First-principles data

DFT (LDA) predicts that Ti₃VC₂P₂ (P3m1) has a N(E) within ~0.2 eV of EF of 0.522 states/eV per atom.